| formula | space group | system | functional | remark | result |
|---|---|---|---|---|---|
| AlBAs$_{2}$ | P$\bar{4}$m2, No. 115 | selenium atom occupying an arsenic lattice site (next to 2 Al and 2 B), 1 out of 16 | vdW-DF3-opt2 | doubtful: it includes the strain energy of another functional's geometry | substitutional energy 0.5 eV |
| Li$_{5}$GaS$_{4}$ | P2$_{1}$/m, No. 11 | iodine atom occupying a sulfur lattice site (site 1 of 3), 1 out of 16 | BEEF-vdW | - | total magnetic moment per cell 0.999 Bohr magnetons; largest on-site spin moment 0.266 Bohr magnetons |
| RhNiCuZn | F$\bar{4}$3m, No. 216 | cobalt atom occupying a copper lattice site, 1 out of 8 | DFT (r2SCAN) | - | electronic density of states near the Fermi level (within about 0.4 eV) 0.814 states/eV per atom; spin polarisation in the vicinity of the Fermi level -48.63 %; total magnetic moment per cell 7.598 Bohr magnetons; largest on-site spin moment 2.368 Bohr magnetons |
| Ti$_{2}$CrRh(110) surface | P4/mmm, No. 123 | 10.6 Å slab | DFT (LDA) | doubtful | surface energy per unit area 2.8 J m⁻² |
| LaCoPdP$_{2}$ | P4/nmm, No. 129 | - | DFT (LDA) | - | electronic density of states near the Fermi level (within about 0.2 eV) 0.451 states/eV per atom |
| Pu$_{2}$Ni$_{2}$Sn(100) surface | P4/mbm, No. 127 | 3.5 Å slab | DFT (r2SCAN) | not the ground state | electronic density of states near the Fermi level (within about 0.2 eV) 1.020 states/eV per atom; spin polarisation in the vicinity of the Fermi level 52.47 % |
| SrAu$_{3}$(11$\bar{2}$0) surface | R$\bar{3}$m, No. 166 | 9.3 Å slab | DFT (r2SCAN) | - | surface energy per unit area 0.8 J m⁻² |
| L21 FeCo$_{2}$Ge | - | zirconium atom occupying an iron lattice site, 1 out of 8 | DFT (r2SCAN) | doubtful: it includes the strain energy of another functional's geometry | substitutional energy -0.1 eV |
| CrAlSe$_{3}$ | P2$_{1}$/m, No. 11 | two-dimensional structure, 1 ML | rVV10 | - | electron affinity χ 4.8 eV |
| Ba2IrZnO6 | #225 | Cl replacing O (ClO), 1 in every 18 substituted | DFT-PBEsol | not the ground state; doubtful: the moment doesn't fit the electron count, so bands are partly filled on this k-mesh | electronic density of states near the Fermi level (within about 0.4 eV) 0.386 states/eV per atom; spin polarisation in the vicinity of the Fermi level -9.92 %; total magnetic moment per cell 7.784 Bohr magnetons; largest on-site spin moment 1.168 Bohr magnetons |
| ordered Hf$_{2.5}$Zr$_{0.5}$O | C2, No. 5 | - | MACE-MPA-0 (machine-learned potential) | - | G$_{H}$ 61.99 GPa; Young's modulus (Voigt–Reuss–Hill average) 165.9 GPa; max. Γ phonon freq. (computed cell) 399.2 cm-1; enthalpy of mixing ΔH$_{mix}$ from the R$\bar{3}$c end members Zr$_{3}$O and Hf$_{3}$O 3.143 meV/atom; Poisson's ratio ν$_{H}$ in the Hill approximation 0.338; polycrystalline longitudinal sound velocity 4.564 km/s |
| NbIrCu$_{4}$ | F$\bar{4}$3m, No. 216 | zinc atom occupying a copper lattice site, 1 out of 16 | DFT (r2SCAN) | - | electronic density of states near the Fermi level (within about 0.4 eV) 0.367 states/eV per atom |
| Cd$_{3}$HgS$_{3}$Te | Pmm2, No. 25 | phosphorus atom occupying a sulfur lattice site (site 2 of 3), 1 out of 12 | r²SCAN+D3(BJ)-ATM | doubtful: the k-mesh, or the interpolation on it, may be too coarse | total magnetic moment per cell 0.333 Bohr magnetons; largest on-site spin moment 0.063 Bohr magnetons |
| Ti2Co | I4/mcm | (100) surface, 11.6 Å film | DFT-PBEsol | - | surface energy per unit area 2.4 J m⁻² |
| Ta3In | Pm-3n | neutral Ta-on-In antisite, 32-atom cell | hybrid DFT (HSE06) | - | electronic density of states near the Fermi level (within about 0.4 eV) 0.901 states/eV per atom |
| Al$_{3}$PAsSb(100) surface | C222$_{1}$, No. 20 | 8.7 Å slab | DFT (LDA) | doubtful: it includes the strain energy of another functional's geometry | surface energy per unit area 1.2 J m⁻² |